DFT results

[optB88-vdW//rev-vdW-DF2] Si2H6* dissociation into SiH3SiH2* + H* on the Rh(211) surface at an acac coverage of 1.7 nm⁻², 1.78 nm² cell, acac: acetylacetonate (remark: the same calculation in rev-vdW-DF2 missed its lab check on clean surfaces' barriers; only an estimate, as no saddle converged): activation energy of the reverse reaction from the separately adsorbed products = 3.69 eV, ETS − E(gas-phase reactant) = 1.43 eV
[RPBE on rescaled PBEsol geometries] TiN (titanium mononitride) (No. 225), open step along [11-2] on the Ti-ended (111) surface, monolayer-high unreconstructed step from the (243) vicinal surface, terrace width 8.9 Å, second most stable edge termination in PBEsol for μ midway between the elemental limits, lowest-coordinated edge atom Ti (CN 2), stoichiometric (remark: such dipoles came out smaller than the few measured ones): step dipole moment per repeat unit (positive when it reduces the work function) = 1.035 D